DFT results

- ScLu3S8 (P1): rev-vdW-DF2 electron effective mass 0.44 m_e
- Ag3ScCl6 (R-3): PBEsol+SOC (remark: doubtful) electron effective mass 1.69 m_e